When Al substituting for Ag in α′-Ag3In (space group Pm-3m) (1 in 24) is calculated with DFT-HSE06, the mean density of states in a window of roughly ±0.4 eV centred on E$_{F}$ is 0.256 states/eV per atom.

We ran DFT (LDA) on the intermetallic Ba$_{2}$SrAg(11-20) surface (space group R3m) (6.8-Å-thick slab) and found that its surface formation energy is 0.6 J/m^2.